First-principles data

Formula; Space group; Case; Method; Remark; Result
tetragonal TiNbMo2; P4/mmm; -; AM05; -; density of states within about 0.4 eV of the Fermi level 1.177 states/eV per atom
ilmenite-type ZnSiO3; R-3; zinc-site platinum (Pt_Zn), 25% Pt-doped; r2SCAN+rVV10; -; "theoretical widest gap near the Fermi level 1.760 eV; theoretical gap between filled and empty levels 1.760 eV"
orthorhombic Ca2ScO3(001) surface; Immm; film 14.8 angstroms in thickness; HSE03; -; theoretical band gap 0.0 eV
orthorhombic Zr4Co(010) surface; Ibam; film 12.6 angstroms in thickness; GAM; -; density of states within about 0.2 eV of the Fermi level 1.290 states/eV per atom
orthorhombic Y2Ni3B6; Cmmm; -; SevenNet-l3i5 (machine-learned potential); -; lowest optical phonon at the zone centre (negative if imaginary) 140.6 cm⁻¹
cubic Zn7Al; Fm-3m; aluminum-site silicon (Si_Al), 1 in every 4 substituted; DFT (r2SCAN); -; "lattice constant a 7.754 Å; mean distance from the doped site to its 12 nearest neighbours 2.733 Å; change in volume per atom -0.315 %"
tetragonal RhPt3; I4/mmm; rhodium-site iron (Fe_Rh), 1 in every 8 substituted; mBEEF; doubtful: it includes the strain energy of another functional's geometry; substitution energy -1.1 eV
cubic Y2ZnAl(110) surface; Fm-3m; film 5.0 angstroms in thickness; hybrid DFT (HSE06); doubtful: it includes the strain energy of another functional's geometry; surface energy 1.2 J/m2
orthorhombic OsOCl2; Immm; -; BEEF-vdW; -; theoretical band gap 0.0 eV
tetragonal CaAu2Si2(100) surface; I4/mmm; film 12.9 angstroms in thickness; hybrid DFT (HSE06); doubtful: it includes the strain energy of another functional's geometry; surface energy 1.0 J/m2
tetragonal Ta4N5; I4/m; -; DFT (r2SCAN); -; volume 11 Å³/atom
cubic NbNi5; F-43m; neutral nickel vacancy (V_Ni) (6-fold site), supercell of 24 atoms, under niobium-rich conditions; DFT-PBEsol; -; formation energy 1.3 eV
triclinic In6As5Sb; P-1; arsenic-site selenium (Se_As) (site 2 of 3), 1 in every 10 substituted; DFT (r2SCAN); -; density of states within about 0.4 eV of the Fermi level 0.406 states/eV per atom
Hf2Zr6SiCN4; C2; -; DFT (r2SCAN); -; "density of states within about 0.4 eV of the Fermi level 0.496 states/eV per atom; energy of mixing from HfZr3CN2 and HfZr3SiN2 in the Imm2 structure 0.104 meV/atom"
orthorhombic Rb2NiBi2; Cmcm; -; DFT (r2SCAN); -; net magnetic moment 0.0 μB/atom
monoclinic Al2AsN; Cm; -; SG4; -; "onset of strong absorption (10 per μm) 2.438 eV; reflectance at 589 nm 33.60 %; refractive index at 589 nm 3.742; extinction coefficient at 589 nm 0.234; refractive index at 193 nm 1.869; extinction coefficient at 193 nm 2.211"